Computed values

With rev-vdW-DF2//r2SCAN+rVV10, we obtain for the reaction Ru(CO)3(tmm·H)* + H2 → RuH(CO)3(tmm·H)* + H* (with that H on an atom that held the fragment) on amorphous SiO2 (4.1 OH per nm²) with Ru(tmm)(CO)3 chemisorbed as O-Ru(CO)3(tmm·H)* via H transfer from O-H* to the tmm ligand (slab cell with a surface area of 1.45 nm²) (remark: not checked against measurements; one patch of a glass that a learned potential made; the slab has a lower form) a surface reaction barrier starting from the adsorbed state of 1.28 eV and a transition-state energy referenced to the reactants at infinite separation of 1.19 eV.
With HSE06-D3(BJ)//r2SCAN+rVV10, we obtain for the etch step Cl2(g) → Cl (held as an anion, near the surface but with no covalent bond to it) + Cl (on the site's own Si and its neighbour Si), with the surface's Si-Si (the named bond) parted (the first reaction of Cl2 near the Si-Si dimer bond of (*Ge)(*Si)(*SiCl)SiCl; Ge in place of one of the site's Si neighbours) on Si(100)-(2×1):Cl with one Cl on each dimer atom (A = 1.18 nm² per surface cell) (remark: r2SCAN+rVV10 missed its lab check on barriers; another bond may react more easily) an E(TS) − E(adsorbed state) of 0.79 eV, an energy of the TS referenced to the separated reactants of 0.59 eV, a reverse reaction barrier of 0.62 eV and a maximum energy climb along the reaction path, from any state to a later one of 0.79 eV.
With rev-vdW-DF2//r2SCAN+rVV10, we obtain for the reaction SiH4(g) → SiH3* + H* (dissociative adsorption) at the two atoms of one dimer (bare Si and bare Si) on adsorbate-free Si-terminated Ge(001) surface with 2×1 periodicity (lateral cell area of 2.56 nm²) (remark: r2SCAN+rVV10 missed its lab check on barriers) a barrier height referenced to the adsorbed state of 0.27 eV, an apparent barrier referenced to separated reactants of -0.03 eV, an Ea,rev of 1.89 eV and an overall barrier height, largest energy difference between any state and a later, higher one of 0.27 eV.
Calculations on the reaction SiH2(NEt2)2 → C8H21N2Si* + H* (by C-H scission; SiH2(NEt2)2 = bis(diethylamino)silane) on bare Cu(111) (1.48 nm² cell) with optB88-vdW//r2SCAN+rVV10 (remark: r2SCAN+rVV10 missed its lab check on barriers) yield a surface reaction barrier starting from the adsorbed state of 1.04 eV and a transition-state energy referenced to the reactants at infinite separation of -0.16 eV.